Simulation summary

We ran PBEsol (partly with r2SCAN force constants) + T-matrix on an interstitial arsenic atom in BN (boron nitride) (space group F-43m) (defect charge of -1) (remark: not checked against measurements; the defect's scattering is probably a little low; a weak resonance can come from the cell's size; from a small supercell, whose images affect the defect strongly) and found that its resonant phonon-scattering frequency is 7.7 THz. We ran HSE06 (partly with r2SCAN force constants) + T-matrix on interstitial H in 3C-SiC (space group F-43m) (charge -1) (remark: not checked against measurements; the defect's scattering is probably a little low; a weak resonance can come from the cell's size) and found that its resonant phonon-scattering frequency is 7.2 THz. When gallium at a substitutional site in diamond cubic silicon (defect charge of -1) is calculated with HSE06 (partly with r2SCAN force constants) + T-matrix (remark: not checked against measurements), the resonant phonon-scattering frequency is 3.1 THz. When aluminum-site silver in α-alumina (space group R-3c) (q = -2, with off-site relaxation of the silver atom) is calculated with r2SCAN + T-matrix (remark: not checked against measurements; the defect's scattering is probably a little low; a weak resonance can come from the cell's size), the resonant phonon-scattering frequency is 2.7 THz. When S on O's site in rutile GeO2 (space group P42/mnm) (neutral) is calculated with r2SCAN + T-matrix (remark: not checked against measurements), the resonant phonon-scattering frequency is 3.0 THz. We ran r2SCAN + T-matrix on silicon-site zirconium in beta-silicon nitride (space group P63/m) (neutral charge state) (remark: not checked against measurements; this method makes the pure crystal's conductivity far too high) and found that its resonant phonon-scattering frequency is 3.8 THz. We ran PBEsol (partly with r2SCAN force constants) + T-matrix on interstitial N in cubic BAs (space group F-43m) (charge -1) (remark: not checked against measurements; from a small supercell, whose images affect the defect strongly; rough, as an atom is too loosely held to be harmonic; rough, as it relaxed to another structure than r2SCAN's; that move may be an artifact of one k-point; rough, as its distortion may be an artifact of one k-point) and found that its resonant phonon-scattering frequency is 2.6 THz. We ran HSE06 (partly with r2SCAN force constants) + T-matrix on tellurium at a substitutional site in diamond (carbon) (defect charge of +2) (remark: not checked against measurements; from a small supercell, whose images affect the defect strongly) and found that its resonant phonon-scattering frequency is 6.6 THz. When aluminum-site erbium in wurtzite aluminum nitride (neutral charge state) is calculated with r2SCAN + T-matrix (remark: not checked against measurements), the resonant phonon-scattering frequency is 3.0 THz. When interstitial Si in diamond-cubic Ge (space group Fd-3m) (neutral) is calculated with r2SCAN + T-matrix (remark: not checked against measurements), the resonant phonon-scattering frequency is 1.4 THz. When gallium-site arsenic in alpha-gallium oxide (neutral charge state) is calculated with HSE06 (partly with r2SCAN force constants) + T-matrix (remark: not checked against measurements), the resonant phonon-scattering frequency is 2.4 THz. When an interstitial phosphorus atom in zinc-blende Ge0.5Si0.5 (ordered cell, defect charge +1) is calculated with PBEsol (partly with r2SCAN force constants) + T-matrix (remark: not checked against measurements; from a small supercell, whose images affect the defect strongly; the real, disordered material conducts heat much less well; the force constants are rough), the resonant phonon-scattering frequency is 1.9 THz. When phosphorus-site germanium in cubic aluminum phosphide (defect charge of -1) is calculated with PBEsol (partly with r2SCAN force constants) + T-matrix (remark: not checked against measurements; the defect's scattering is probably a little low; a weak resonance can come from the cell's size), the resonant phonon-scattering frequency is 2.6 THz. We ran HSE06 (partly with r2SCAN force constants) + T-matrix on interstitial Zn in zinc-blende GaAs (space group F-43m) (charge +2) (remark: not checked against measurements; the defect's scattering is probably a little low; a weak resonance can come from the cell's size) and found that its resonant phonon-scattering frequency is 3.7 THz. We ran r2SCAN + T-matrix on gallium-site arsenic in ZnInGaO4 (indium gallium zinc oxide) (space group R3m) (ordered cell, neutral defect) (remark: not checked against measurements; the real, disordered material conducts heat much less well; rough, as an atom is too loosely held to be harmonic) and found that its resonant phonon-scattering frequency is 1.8 THz. When arsenic-site chlorine in cubic aluminum arsenide (defect charge of +2) is calculated with r2SCAN + T-matrix (remark: not checked against measurements; the defect's scattering is probably a little low; a weak resonance can come from the cell's size; rough, as an atom is too loosely held to be harmonic), the resonant phonon-scattering frequency is 0.22 THz. We ran PBEsol (partly with r2SCAN force constants) + T-matrix on indium-site gallium in zinc-blende indium arsenide (neutral charge state) (remark: not checked against measurements; the host's gap nearly or wholly closes in this functional) and found that its resonant phonon-scattering frequency is 2.2 THz. When magnesium-site tin in rock-salt magnesium oxide (neutral charge state) is calculated with HSE06 (partly with r2SCAN force constants) + T-matrix (remark: not checked against measurements), the resonant phonon-scattering frequency is 3.7 THz.